Compound	Case	Theory	Remark	Result
gas-phase oxidative addition Mo(EtCp)2 + Si2H6 → Mo(EtCp)2(SiH3)2	-	PW6B95-D3(BJ)//ωB97X-D3(BJ)	the same calculation in ωB97M-V missed its lab check on activation energies	ΔH‡(298 K) relative to separated reactants on the triplet surface 20.9 kJ mol⁻¹
bare Ta(110)	C atom (in C8H10O2Ru; bonded to 3 H and C; one of 2 alike) of the adsorbed product of the step Ru(dmbd)(CO)3 → Ru(dmbd)(CO)2* + CO* (dmbd = 2,3-dimethylbutadiene), coverage 0.81 per nm²	r2SCAN ΔSCF on r2SCAN+rVV10 geometries	not checked against measurements; the product may have lower forms; a charge-transfer final state, so the main line may lie higher	core-level C 1s binding-energy shift (relative to C bonded to 3 H and C in gaseous Ru(dmbd)(CO)3, after adding the adsorbate-free surface's work function) -1.41 eV